Ca$_2$PbBr$_6$ (No. 12), atomically thin sheet, 1 monolayer by rVV10 => energy of cleavage 0.21 J/m²
Sr$_2$ZnO$_2$I$_2$ (No. 139), atomically thin sheet, 1 monolayer by MACE-MPA-0+D3(BJ) (machine-learned potential) => energy of cleavage 0.34 J/m²
SnGeSb4Te8 (Pm), sheet, 2 layers by rVV10 => energy of cleavage 0.48 J/m²
AuCoF$_6$ (No. 2), atomically thin sheet, 3L by rVV10 => energy of cleavage 0.40 J/m²
ordered TaWS$_{3.5}$Se$_{0.5}$ (No. 8), atomically thin sheet, 2L by r²SCAN+D3(BJ) => energy of cleavage 0.49 J/m²
As$_2$OS$_2$ (No. 1), atomically thin sheet, 2L by SevenNet-0+D3(BJ) (machine-learned potential) => energy of cleavage 0.38 J/m²
Ga2Se5 (C2/m), sheet, 1 layer by r²SCAN+D3(BJ) => energy of cleavage 0.29 J/m²
H$_2$Cd$_2$O$_3$ (No. 164), atomically thin sheet, 1 monolayer by rVV10 => energy of cleavage 0.48 J/m²
SnGeS$_3$ (No. 14), atomically thin sheet, 2L by rev-vdW-DF2 => energy of cleavage 0.36 J/m²
MnS2O6F2 (P-3), sheet, 1 layer by MACE-MPA-0+D3(BJ) (machine-learned potential) => energy of cleavage 0.17 J/m²
vanadyl phosphate (VPO$_5$) (No. 129), atomically thin sheet, 1 monolayer by HSE06+D3 => energy of cleavage 0.26 J/m²
Bi2Te3 (R3m), sheet, 1 layer by r²SCAN+D3(BJ) => energy of cleavage 0.31 J/m²
strontium dithionate (SrS$_2$O$_6$) (No. 146), atomically thin sheet, 2L by SevenNet-0+D3(BJ) (machine-learned potential) => energy of cleavage 0.11 J/m²
BiSb3Se4Te2 (Cm), sheet, 1 layer by PET-MAD-S 1.6+D3(BJ) (machine-learned potential) => energy of cleavage 0.34 J/m²
WMoS4 (Cm), sheet, 1 layer by rev-vdW-DF2 => energy of cleavage 0.38 J/m²
RhTeBr (P3m1), sheet, 1 layer by rVV10 => energy of cleavage 0.42 J/m²
nickel phosphorus triselenide (NiPSe$_3$) (No. 148), atomically thin sheet, 2L by rev-vdW-DF2 (remark: not the ground state) => energy of cleavage 0.33 J/m²
CoI$_3$ (No. 12), atomically thin sheet, 3L by r²SCAN+rVV10 => energy of cleavage 0.27 J/m²
ordered Sb$_2$S$_{1.5}$Te$_{1.5}$ (No. 10), atomically thin sheet, 2L by rVV10 => energy of cleavage 0.40 J/m²
NbMo4SSe9 (Cm), sheet, 1 layer by rVV10 => energy of cleavage 0.51 J/m²
NbReS4 (P-1), sheet, 1 layer by r²SCAN+D3(BJ) => energy of cleavage 0.45 J/m²
Hf$_2$PtSe$_4$Te$_2$ (No. 8), atomically thin sheet, 2L by HSE06+D3 => energy of cleavage 0.29 J/m²
magnesium iodide (MgI$_2$) (No. 166), atomically thin sheet, 1 monolayer by PET-OMat-S+D3(BJ) (machine-learned potential) => energy of cleavage 0.21 J/m²
LaHCl2 (R3m), sheet, 3 layers by r²SCAN+D3(BJ)-ATM+SOC => energy of cleavage 0.18 J/m²
Al2S2Se (C2/m), sheet, 1 layer by HSE06+D3 => energy of cleavage 0.26 J/m²
TiS$_5$ (No. 63), atomically thin sheet, 1 monolayer by rVV10 => energy of cleavage 0.34 J/m²
TiSn$_4$S$_5$Se$_5$ (No. 8), atomically thin sheet, 1 monolayer by r²SCAN+D3(BJ) => energy of cleavage 0.30 J/m²
vanadium(III) chloride (VCl$_3$) (No. 162), atomically thin sheet, 2L by r²SCAN+D3(BJ) => energy of cleavage 0.23 J/m²
SnAu2F8 (P-1), sheet, 2 layers by rVV10 => energy of cleavage 0.36 J/m²
AcFBrI (No. 160), atomically thin sheet, 2L by r²SCAN+D3(BJ)+SOC => energy of cleavage 0.19 J/m²
Li2IrCl6 (#148), ultrathin sheet, layer count 2 by rVV10 => energy of cleavage 0.29 J/m²
Bi2Sb2S3Se3 (Pmc21), sheet, 1 layer by rVV10 => energy of cleavage 0.56 J/m²